Calculated properties

melilite-type Nd₂Be₂GeO₇ / r²SCAN (remark: 4f moments left out) / magnetic moment: 0.00 μB/atom
Zr₂AlN MAX phase / r²SCAN / density: 5.65 g/cm³ / energy above competing phases: 57 meV/atom / cohesive energy: 6.14 eV/atom / states at Fermi level: 0.37 per eV per atom
Sb₂O₂Se (I4/mmm, #139) / HSE06 / calculated band gap: 0.53 eV
Th₃RuTe₂(001) slab (C2/m, #12) / r²SCAN / surface energy: 0.80 J/m2
Na₄HgO₃ (C2/c, #15) / HSE06 / formation energy: -1.07 eV/atom
NbNi₅Cu₂ (I4/mmm, #139) / r²SCAN / magnetic moment: 0.00 μB/atom
YFeSi₂ (Cmcm, #63) / r²SCAN / shear modulus: 66 GPa / Young's modulus: 167 GPa
Cs3ScF6 (P4/mnc) / r²SCAN / density: 4.21 g/cm³ / energy above competing phases: -13 meV/atom / cohesive energy: 4.67 eV/atom
löllingite (FeAs₂), (010) surface plane, spin polarization neglected / r²SCAN / surface energy: 1.41 J/m2
Zr2CdIn (P4/mmm) / r²SCAN / bulk modulus: 99 GPa
TaV5C4 (C2/m) / r²SCAN / density: 7.43 g/cm³ / energy above competing phases: 111 meV/atom / cohesive energy: 6.71 eV/atom / states at Fermi level: 0.51 per eV per atom
ZrAu (P4/mmm), (100) surface / r2SCAN+rVV10 / work function: 4.23 eV